First-principles data

LDA gives the (010) surface of NiV2Se4 (C2/m) (8.3 Å film) a density of states within about 0.2 eV of the Fermi energy of 0.876 states/eV per atom. SOGGA predicts that a film, in (110) orientation, of In₂MgSr₃ (≈9 Å thick, In → Cd substitution at the outermost In sites) (remark: doubtful) has a density of states within about 0.2 eV of the Fermi energy of 0.918 states/eV per atom. GGA-PBEsol gives the (100) surface of Mg4ScSe5 (I4/mmm) (5.8 Å film) (remark: doubtful) a density of states within about 0.2 eV of the Fermi energy of 0.386 states/eV per atom. rev-vdW-DF2 gives the (101) Mo₅W₄Zr surface (P4/mmm) (d_slab = 6.2 Å) (remark: doubtful) a density of states within about 0.2 eV of the Fermi energy of 0.905 states/eV per atom.